First-principles data

[r2SCAN] 4H-CSi in P6_3mc, no. 186, As substituting for Si, 4H, Si(k) site, q = +1: distance from As to C (the 4 nearest C) = 1.92 Å, stretching force constant between As and C (the 4 nearest C) = 10.9 eV/Å²